rhombohedral perovskite KNbO₃, Y_{K} center, sublattice concentration 1/7 | r²SCAN | calculated largest energy gap near the Fermi level 2.360 eV | calculated E_gap (HOMO-LUMO) 0.000 eV
GaAlAsSb in P1, triclinic | MN12-SX | calculated largest energy gap near the Fermi level 1.066 eV | calculated E_gap (HOMO-LUMO) 1.066 eV
AsP₃ in R3, rhombohedral, neutral As_{P} center, 36-atom supercell | RS-DDH | calculated largest energy gap near the Fermi level 1.552 eV | calculated E_gap (HOMO-LUMO) 1.552 eV
In₅GaSe₆ in P3m1, trigonal | r²SCAN+rVV10 | calculated largest energy gap near the Fermi level 0.730 eV | calculated E_gap (HOMO-LUMO) 0.730 eV
Ba4SSe3 in Pmmm, Br substituting for S, 1 in 4 | DD-r²SCANH | calculated largest energy gap near the Fermi level 2.783 eV | total magnetization of the cell 1 Bohr magnetons | largest atomic spin magnetic moment 0.007 Bohr magnetons
AgInS₂ in R3m, rhombohedral, neutral Agᵢ center, 28-atom supercell | SCAN | calculated largest energy gap near the Fermi level 0.856 eV | calculated E_gap (HOMO-LUMO) 0.000 eV; vs experiment: undoped AgInS2 (chalcopyrite, I-42d): band gap = 1.9 eV (298 K, low-temperature form)
AlB₂N₃ in Pm, monoclinic, Sb_{N} center (site 4 of 6), sublattice concentration 1/36 | TASK | calculated largest energy gap near the Fermi level 2.213 eV | calculated E_gap (HOMO-LUMO) 2.213 eV
Mg₂SiGeO₆ in P1, triclinic | rev-vdW-DF2 (remark: doubtful) | calculated largest energy gap near the Fermi level 0.987 eV